Cu2TaNbS6 (Pmc21), +0.8% uniaxial strain along [010]; DFT (PBE); distance from Ta to its farthest first-shell neighbor: 2.813 angstrom; mean ε_trans: -0.226 %
orthorhombic TaNbO₅ (Pmn2₁), +1.6% biaxial strain in the (001) plane; DFT (PBE); distance from Ta to its farthest first-shell neighbor: 2.178 angstrom; strain along the (001) plane normal: -1.301 %